| Crystal | Symmetry | Functional | Result |
|---|---|---|---|
| Na<sub>2</sub>HP<sub>3</sub>O<sub>9</sub> | P-1 | r2SCAN meta-GGA | bulk over shear modulus 1.67; longitudinal sound speed 4.82 km/s; transverse sound speed 2.78 km/s; mean sound speed 3.09 km/s; Debye temperature 397 K; minimum lattice thermal conductivity 1.1 W/(m K) |
| NbPd<sub>5</sub>Cu<sub>2</sub> | I4/mmm | r2SCAN meta-GGA | mean Bader charge (Nb) 1.53 e; mean Bader charge (Pd) -0.38 e; mean Bader charge (Cu) 0.19 e |